Computed values

HfZrS4 (space group Pc) was studied in PBE0@PBE, where its theoretical E_g^dir equals 2.691 eV.
Within HSE06+D3(BJ), AlB3N4 (space group R3m) is found to have a theoretical E_g^dir of 5.414 eV.
In the lab, unstrained HgTe (zincblende, F-43m) shows a band gap of 0.0 eV (298 K, zero-gap, direct). Within PBEsol, cinnabar HgTe (+2% biaxial strain in the (0001) plane, other dimensions held) is found to have a theoretical E_g^dir of 0.474 eV.
In the lab, GaSb (F-43m) shows a band gap of 0.67 eV (zincblende, 300 K). zinc-blende GaSb (space group F-43m) was studied in PBE, where its theoretical E_g^dir equals 0.258 eV.
Within PBE+D3(BJ), ScSb3Se4Te2 (space group R3m, no. 160) is found to have a theoretical E_g^dir of 0.469 eV.
HfTiSi2O8 (space group I-4m2) (on the lattice of HfSnSi2O8) was studied in MS2, where its theoretical E_g^dir equals 2.880 eV.
ordered BaZr0.5Ti0.5O3 (space group Amm2, no. 38) (+2% biaxial strain in the (100) plane, other dimensions held) was studied in PBE, where its theoretical E_g^dir equals 3.300 eV.
Within PBE0, TiSiO4 (space group F-43m) is found to have a theoretical E_g^dir of 6.883 eV.
ordered Ge0.5Si0.5O2 (space group P-3m1, no. 164) (on the lattice of SnSiO4) was studied in PBE, where its theoretical E_g^dir equals 1.370 eV.
Na3VAs2Cl2 (space group Fmm2, no. 42) (at 1 GPa) was studied in AM05, where its theoretical E_g^dir equals 0.333 eV.
Measurements on BaSe (Fm-3m) find a smallest direct gap of 3.66 eV (NaCl structure, 2 K, at X). Within r2SCAN, rocksalt BaSe (space group Fm-3m, no. 225) is found to have a theoretical E_g^dir of 2.592 eV.
Within PBEsol, ordered In0.4Al0.6P0.4As0.6 (space group R3m, no. 160) (at 4 GPa) is found to have a theoretical E_g^dir of 1.060 eV.